Calculated properties

- TiAl<sub>3</sub> (I4/mmm), vacancy-mediated potassium diffusion, Al sublattice, paired with V_Al, rich limits at the elemental references or the onset of spontaneous vacancy formation, other compounds not considered: PBEsol on r2SCAN geometries (remark: the same calculation in r2SCAN missed its lab check; diffusion in real samples may be far faster) Ti-rich activation energy for diffusion via equilibrium vacancies 2.80 eV, Al-rich activation energy for diffusion via equilibrium vacancies 3.34 eV
- amorphous mixed oxide of indium, gallium and zinc in the atomic proportions 1:1:4, O atom (bonded to 4 Zn at 1.93 to 2.01 Å), defect-free, melt-quenched sample 5: HSE06 on r2SCAN geometries (remark: such values missed their lab check; a learned potential made the glass) ¹⁷O quadrupolar coupling constant C_Q 2.84 MHz
- reaction ReF<sub>6</sub>(g) + Si<sub>2</sub>Cl<sub>6</sub>(g) → Re(SiCl<sub>3</sub>)F<sub>5</sub>(g) + SiCl<sub>3</sub>F(g): PW6B95-D3(BJ)//ωB97X-D3(BJ) (remark: not checked against measurements; strong spin-orbit coupling is left out) Δ<sub>r</sub>H(298 K) -80.0 kJ mol⁻¹
- zinc-blende GaP, manganese on the gallium site (Mn<sub>Ga</sub>), charge 0, spin 2, about C3v symmetry, nucleus: P with 3 Ga at 2.35 to 2.37 Å and 1 Mn at 2.42 Å, 2.42 Å from the atom with the most spin: DD-PBE0 on HSE06 geometries (remark: rough, as it's sensitive to the k-mesh; the isotropic part lacks core polarization) isotropic ³¹P hyperfine coupling constant -15.3 MHz, ³¹P anisotropic hyperfine coupling constant b (A∥ = a + 2b) -14.5 MHz
- t-phase Hf<sub>0.25</sub>Zr<sub>0.75</sub>O<sub>2</sub> (P42/nmc) with 3.12% Mg (cation-site basis) and 1.56% compensating O vacancies (O-site basis), cell and ions relaxed to zero stress, single Zr<sub>24</sub>Hf<sub>7</sub>MgO<sub>63</sub> SQS cell: PBEsol (remark: not checked against measurements) tr(ε<sub>∞</sub>)/3 5.41
- Si-Cl cleavage reaction between the HF<sub>2</sub>⁻ anion and halogen-etched silicon in aqueous media (cluster model: Si(SiH<sub>3</sub>)<sub>3</sub>-Cl), plus 4 explicit H2O, etchant conc. 1 M, proceeding associatively: PBE0-D3(BJ)/SMD//B3LYP-D4 (remark: this method missed its lab check) Gibbs energy change ΔG for forming the prereaction complex from the separated reactants at 25 °C 24.3 kJ mol⁻¹, ΔG(INT) vs. separated reactants (adduct, 25 °C) -6.8 kJ mol⁻¹, ΔG of the product complex vs. separated reactants (25 °C) -16.5 kJ mol⁻¹
- gas-phase ligand exchange Rh(Me-amd)(CO)2 + Zn(C2H5)2 → Rh(C2H5)(CO)2 + Zn(Me-amd)(C2H5), Me-amd: N,N'-dimethylacetamidinate: r2SCAN-D4//ωB97X-D3(BJ) (remark: not checked against measurements) Δ<sub>r</sub>H(298 K) 22.0 kJ mol⁻¹
- Ta–O bond breaking mediated by two HF in the Ta<sub>2</sub>O<sub>5</sub> model compound TaO(OH)<sub>2</sub>-OTaO(OH)<sub>2</sub> in water, route starting with metal binding of the new group, in 1 M pre-associated etchant with 3 extra explicit solvent waters: r2SCAN-D4/SMD//B3LYP-D4 (remark: this method missed its lab check; includes the metal's uptake of water; the metal may hold too few waters; forms with a further bridge, which can be much lower, were left out) G(TS2) − G(separated reactants) for the Ta–F bond-forming and H-transfer step at 25 °C -101.7 kJ mol⁻¹, G<sub>rel</sub> of intermediate 2 after coordination of a new non-water ligand to the metal and before bond cleavage (25 °C, reference: separated reactants) -169.0 kJ mol⁻¹
- amorphous mixed oxide of indium, gallium and zinc in the atomic proportions 2:1:1, In atom (bonded to 6 O; 3.14 Å from the defect) at interstitial H (charge -1; as a hydroxyl; nearest metals Zn at 2.6 Å, In at 2.7 Å, In at 3.0 Å, In at 3.1 Å and In at 3.1 Å): HSE06 on r2SCAN geometries (remark: such values missed their lab check, which had only other elements; a learned potential made the glass; metals trap two of the electrons, and in HSE06 such forms are almost never as stable as charge +1; includes a lasting rearrangement of the glass; the sign means little, as η is near 1) ¹¹⁵In NMR quadrupolar coupling parameter C_Q 146 MHz
- CoSi (P2<sub>1</sub>3), O atoms randomly occupying interstitial sites, concentration of 12.0 per 100 lattice sites, magnetic moments initialized parallel: r2SCAN on PBEsol geometries (remark: a cell changed shape, which a film might not allow; not fully relaxed; this functional tends to overestimate metals' moments) density of states at the Fermi level 0.30 states/(eV atom)
- rutile TiO<sub>2</sub> (P4<sub>2</sub>/mnm), molybdenum on the titanium site (Mo<sub>Ti</sub>), charge +1, spin 1/2, about Cs symmetry, nucleus: O with 1 Mo at 1.79 Å and 2 Ti at 2.15 Å, 1.79 Å from the atom with the most spin: HSE06 (remark: its structure isn't quite that of the measured centre) spin-up minus spin-down p occupation in the atom's PAW sphere -0.031 electrons
- structurally distorted (100)-oriented cubic TaN with a bare surface, N atom (bonded to 2 C and Zr, and to Ta of the surface; N-C 1.47 to 1.48 Å, N-Zr 2.18 Å, N-surface Ta 2.34 Å) of intact adsorbed Zr(NEtMe)4, coverage 0.65 × 10¹⁴ cm⁻²: r2SCAN on r2SCAN+rVV10 geometries (remark: the thin slab distorts; the surface is metastable, as it has a lower form; the hole is probably overscreened in this small cell) Bader charge of N with the core hole (hole charge included) -1.21 e, screening electrons gained by the adsorbate with the core hole (Bader count, which overstates charge transfer) 0.63
- hafnon (HfSiO<sub>4</sub>), interstitial palladium (Pd<sub>i</sub>), ground-state configuration along the migration path: PBEsol (remark: not checked against measurements) relaxation volume in charge state 0 10.0 Å^3
- SiO<sub>2</sub>(101) (α-cristobalite, single SiOH: 4.9 nm⁻²), O atom (in C3H9O4Si; bonded to O and Si; accepting an H bond from O) of the adsorbed product of the step O-SiHMe(OEt)* + O3 → O-SiMe(OEt)(OOOH)* (earlier: SiHMe(OEt)2 binds at O-H and loses OEt as EtOH), coverage 0.61 × 10¹⁴ cm⁻²: PBEsol ΔSCF on r2SCAN+rVV10 geometries (remark: its lab check passed, but had no case like this; the product may have lower forms; less sure, as electrons probably drifted into a level that the hole pulls down) binding energy E<sub>b</sub> of the oxygen 1s level with respect to the vacuum level of the surface without adsorbates (calibrated to one measured line) 538.76 eV, O 1s CLS relative to the substrate component 0.82 eV
- bare WC(0001), ending in W, ordered monolayer of the phosphonic acid C10H6F17O3P (R-PO(OH)2 → RPO3H* + ½ H2, R = 1H,1H,2H,2H-perfluorodecyl): rev-vdW-DF2 (remark: this kind of calculation missed its lab check) SAM packing density with the lowest energy per adsorbate (2.28 vs 2.73 vs 3.42) 3.42 molecules/nm²
- HfC (Fm-3m), vacancy-mediated gallium diffusion, substitutional on the Hf site, paired with V_Hf: RPBE on r2SCAN geometries (remark: the same calculation in r2SCAN missed its lab check; a lower resting form isn't counted; a lower path may be missing) diffusion activation energy at constant vacancy concentration 2.71 eV